## pristine Ru(0001) compared to a-SiO₂ with a surface OH density of 4.1 per nm², initial uptake of tetrakis(dimethylamido)titanium after the inhibitor acetic acid (100 Pa; a layer with a one-molecule gap in each cell wherever it stays), precursor gas at 10 Pa
transition-state theory on rev-vdW-DF2//r2SCAN+rVV10 (no better than guessing on published processes) results
remark: this method missed its lab check on sticking probabilities; first steps on ideal surfaces, not a film's selectivity; one patch of a glass that a learned potential made; the slab has a lower form; this approach missed its lab check on selectivity; uptake on Ru(0001) is rough; uptake on SiO2 is rough
log10 of the uptake rate on Ru(0001) over that on SiO2 (150 °C): -19.7